Computed values

Crystal	Symmetry	System	Method	Remark	Result
β-Ga2O3	C2/m	Be on Ga's site next to a vacancy of O, on the Ga site with 6 O neighbours at a mean 2.00 Å and the O site with 3 Ga neighbours at a mean 1.87 Å, net spin 1 μB at charge 0 and 0 μB at charge -1, in a metastable form at charge 0	DD-r2SCAN	one charge is never the lowest (negative U)	mass-weighted displacement ΔQ between the charge states (0/-1) 3.28 amu^½ Å; largest displacement of an atom between the charge states (0/-1) 0.25 Å
Hf0.5Zr0.5O2 in the tetragonal P42/nmc structure with Ho replacing 18.8% of the cations, charge-balanced by vacancies on 4.69% of the O sites	-	stress-free, Hf13Zr13Ho6O61 SQS supercell, one configuration	r2SCAN+rVV10	not checked against measurements; the tetragonal cell is distorted, and is tetragonal only on average; nearer to cubic than to tetragonal	Hill bulk modulus 208 GPa; Hill shear modulus 89 GPa
AbbA BccB Ga2SeTe homobilayer of GaSe-type layers, sequence Te-Ga-Ga-Se / Se-Ga-Ga-Te from the bottom up	-	stacking order: bottom → top, anions: uppercase	DFT-LDA	not checked against measurements	valence band maximum relative to the vacuum above -5.118 eV; conduction band minimum relative to the vacuum above -4.078 eV
a Si dangling bond (backed by three Si) near the interface of SiO2 on Si(001)	-	0.7 Å into the Si from interface 2, total charge 0, reaction: Si-H → bare Si + H in a nearby bond	r2SCAN meta-GGA	one path at one site in one model; the products have a lower arrangement; only H's modes are counted; the same calculation in HSE06 missed its lab check	zero-point correction to the forward barrier (with hydrogen) -0.057 eV; zero-point correction to the forward barrier (with deuterium) -0.041 eV; zero-point correction to the reverse barrier (with hydrogen) -0.079 eV; zero-point correction to the reverse barrier (with deuterium) -0.056 eV; zero-point correction to the reaction energy (with hydrogen) 0.021 eV; zero-point correction to the reaction energy (with deuterium) 0.015 eV
amorphous Ga-Zn oxide (Ga:Zn = 1:1)	-	Zn atom (bonded to 4 O; 2.38 Å from the defect) at an O vacancy holding two H (charge +2; as one H on metal and a hydroxyl; the missing O was bonded to 2 Ga and 1 Zn; nearest metals Ga at 1.8 Å, Zn at 2.2 Å, Ga at 2.9 Å, Zn at 3.1 Å and Ga at 3.2 Å)	HSE06 on r2SCAN geometries	such values missed their lab check; a learned potential made the glass	quadrupole coupling C_Q of ⁶⁷Zn 17.6 MHz
elementary step SiF2I2* → SiFI2* + F* on the Si-terminated (210) surface of HfSi (cell with b < c < a)	-	-	harmonic transition-state theory on r2SCAN+rVV10//rev-vdW-DF2	the same calculation in rev-vdW-DF2 missed its lab check on barriers; an adsorbate has partly split; it probably has a faster way to split	log10 of the forward rate constant in s⁻¹ (200 °C) 2.6; log10 of the forward rate constant in s⁻¹ (300 °C) 4.4; log10 of the forward rate constant in s⁻¹ (400 °C) 5.7
a-In–Ga–Zn–O with cation ratio In:Ga:Zn = 3:2:1	-	O atom (bonded to 1 In, 1 Ga and 1 Zn; 3.66 Å from the defect) at an O vacancy holding one H (charge -1; as H on metal; the missing O was bonded to 3 In; nearest metals In at 1.9 Å, In at 2.0 Å, In at 2.4 Å, In at 3.0 Å and Ga at 3.5 Å)	r2SCAN meta-GGA	such values missed their lab check; a learned potential made the glass; metals trap two of the electrons, and in HSE06 such forms are almost never as stable as charge +1	quadrupole coupling C_Q of ¹⁷O 5.99 MHz; field-gradient asymmetry η 0.38
clean AlN(10-10)	-	surface Al atom (bonded to 3 N, and to As of the adsorbate; level with the adsorbate-free surface's top heavy atom; one of 2 alike) beside reacted AsH3 (split into AsH2 (on Al) and H (on N)), 1.08 nm⁻² coverage	PBEsol ΔSCF on r2SCAN+rVV10 geometries	its lab check passed, but had no case like this; other products may be lower	core-level Al 2p3/2 binding-energy shift (relative to the substrate's own line) 0.22 eV